DFT results

At the r2SCAN meta-GGA level, S on the Co site at the coincidence interface between B20 CoSi(001) and O-terminated α-quartz SiO₂(0001) (substituting on the most compressed Co site, one solute atom per 1.54 nm², matched at 8:7 surface cells, rotated by 0°, SiO2 strained by 2.9% and 1.8%) (remark: not checked against measurements; an idealized interface, with no sites tried inside the SiO2; the partner has distorted; the host has moments that may be an artifact; the interface was relaxed in a higher electronic state; the solute relaxes over 1 Å off that site) shows a segregation energy relative to a substitutional site in bulk CoSi (negative = favorable segregation) of -4.22 eV.